Computed values

optB88-vdW//r²SCAN+rVV10 predicts that the reaction Hf(MeCp)2Me(OMe) → C14H19HfO* + H* (by C-H scission; Hf(MeCp)2Me(OMe) = methoxo(methyl)bis(methylcyclopentadienyl)hafnium) at a full inhibitor layer of butanal (bound by butanal → C4H7O* + ½ H2; 4.0 per nm²) on clean W(110) surface (1.48 nm² cell) (remark: not checked against measurements) has an E_TS relative to the separated reactants of 1.10 eV, an activation energy E_a referenced to the adsorbed state of 2.05 eV and an inhibitor-induced shift in transition-state energy (inhibited minus uninhibited surface, each at its best site) of 3.34 eV.